First-principles data

With TASK, we obtain for an O vacancy with added H near the interface of orthorhombic Hf0.5Zr0.5O2(100) on amorphous SiO2 (3.0 Å into the orthorhombic Hf0.5Zr0.5O2 from interface 1) (remark: one site in one model; a metastable level in HSE06; the passivant doesn't stay bonded at the defect; a nearby site is lower; a lower state of another sort isn't counted; the same calculation in HSE06 missed its lab check) a defect charge transition energy (+2/+1) above the valence band edge of orthorhombic Hf0.5Zr0.5O2 of 0.38 eV.
Calculations on an O vacancy near the interface of orthorhombic Hf0.5Zr0.5O2(100) on amorphous Al2O3 (5.1 Å into the amorphous Al2O3 from interface 2, at a site bonded to 3 Al) with TASK (remark: one site in one model; a metastable level in HSE06; the same calculation in HSE06 missed its lab check) yield a defect charge transition energy (+1/0) above the valence band edge of orthorhombic Hf0.5Zr0.5O2 of 2.73 eV.